{"formula": "Nb6MoFe", "sg": "I4/mmm, no. 139", "xc": "r2SCAN", "mean Bader charge on niobium atoms [e]": 0.22, "mean Bader charge on molybdenum atoms [e]": -0.69, "mean Bader charge on iron atoms [e]": -0.64}
{"formula": "AlVO3", "sg": "Pnma, no. 62", "xc": "r2SCAN+U", "Curie temperature [K]": 81, "magnetic transition temperature from mean-field theory (MFT) [K]": 116, "Curie-Weiss temperature θCW [K]": 116, "magnon energy bandwidth [meV]": 52, "spin-wave stiffness coefficient [meV Å²]": 62, "exchange stiffness [pJ/m]": 1.1}